We ran DFT (PBEsol) on Hg4SiGe3 (Pmm2) and found that its lowest optical phonon at the zone centre (negative if imaginary) is 12.46 cm⁻¹.
We ran hybrid DFT (HSE06) on ZrTi5Sn2 (I4/mmm) and found that its bulk modulus is 120 GPa.
We ran PET-OMAD-S (machine-learned potential) on digallium pentatelluride (I4/m, #87) (uniaxial [001] strain of -1.2%) and found that its volume is 30 Å³ per atom.
When the calcium hafnium zirconium antimonide Ca2HfZrSb4 (P2/m, #10) is calculated with MACE-MPA-0 (machine-learned potential), the lowest optical phonon at the zone centre (negative if imaginary) is 55.58 cm⁻¹.